First-principles data

H2FePO5 (C2/c), N(O) (next to 2 H), dopant: N, 5% by r2SCAN (remark: not the ground state; doubtful: the cell isn't fully relaxed) => total magnetic moment per cell 19 Bohr magnetons, highest spin magnetic moment among all atomic sites 4.071 Bohr magnetons
H2MnP2O7 (C2/c), Cr(Mn), 1 of 4 replaced by LDA+U => total magnetic moment per cell 19 Bohr magnetons, highest spin magnetic moment among all atomic sites 4.628 Bohr magnetons
pyrite-type PbO2, Rh(Pb), 1 of 8 replaced by PBEsol (remark: doubtful: the moment doesn't fit the electron count, so bands are partly filled on this k-mesh) => total magnetic moment per cell 1.466 Bohr magnetons, highest spin magnetic moment among all atomic sites 0.670 Bohr magnetons
ilmenite-type TiZnO3, Na(Ti), 1 of 8 replaced by r2SCAN => total magnetic moment per cell 3 Bohr magnetons, highest spin magnetic moment among all atomic sites 0.495 Bohr magnetons
CaCs2Se2 (C2/c), As(Se), 1 of 12 replaced by PBEsol => total magnetic moment per cell 1 Bohr magnetons
TiZn2O4 (Fd-3m), Ti(Zn)^{0}, 28 atoms per supercell by r2SCAN => total magnetic moment per cell 2 Bohr magnetons, highest spin magnetic moment among all atomic sites 1.001 Bohr magnetons
AlCr2ScS6 (R3), Al(Cr)^{0} (site 2 of 2), 30 atoms per supercell by PBEsol => total magnetic moment per cell 15 Bohr magnetons, highest spin magnetic moment among all atomic sites 2.703 Bohr magnetons
zinc-blende ZnSe (F-43m), Ni substituting for Zn, 25% Ni by r2SCAN+rVV10 => total magnetic moment per cell 2 Bohr magnetons, highest spin magnetic moment among all atomic sites 1.300 Bohr magnetons
NiCaRb2F6 (Fm-3m), v(F)^{0}, 30 atoms per supercell by r2SCAN+rVV10 => total magnetic moment per cell 5 Bohr magnetons, highest spin magnetic moment among all atomic sites 1.764 Bohr magnetons
CuYO3 (Pnma), Ba(Y), 1 of 8 replaced by r2SCAN => total magnetic moment per cell 1 Bohr magnetons, highest spin magnetic moment among all atomic sites 0.133 Bohr magnetons
hcp Fe (P63/mmc), Zr substituting for Fe, 1 in 36 by r2SCAN (remark: doubtful: the cells may be in different spin or electronic states, so their differences needn't come from the stated change) => total magnetic moment per cell 88.1 Bohr magnetons
Cu3Au-type Ni3Mn, Mo(Ni), dopant: Mo, 4.17% by PBEsol (remark: doubtful) => total magnetic moment per cell 34.28 Bohr magnetons, highest spin magnetic moment among all atomic sites 3.078 Bohr magnetons